Calculated properties

When InCd2LiS4 (space group I-42m, No. 121) is calculated with DFT (r2SCAN), the atomic volume is 24.1 Å3/atom.
We ran r2SCAN+U on Cu6MgOF11 (space group P1) and found that its largest magnetic moment from the spin density integrated over an atomic sphere is 0.79 μ_B.
When PdCuSn2 (space group P21/m) is calculated with DFT (r2SCAN), the interband ε2 at 0.5 eV is 75, the interband ε2 at 0.75 eV is 85, the interband ε2 at 1 eV is 66, the interband ε2 at 1.25 eV is 42, the interband ε2 at 1.5 eV is 27 and the interband ε2 at 2 eV is 19.
When BeCrCm3S7 (space group P63, No. 173) is calculated with DFT (r2SCAN), the Cr 3d orbital occupancy per atom is 4.7, the normalized first moment of the occupied Cr 3d projected density of states about the VBM is -2.38 eV, the Cm 6d PDOS per atom integrated over occupied states is 1.8, the Cm 5f PDOS per atom integrated over occupied states is 7.1, the ε_5f − E_VBM (Cm, occupied states) is -2.49 eV and the S 3p orbital occupancy per atom is 4.6.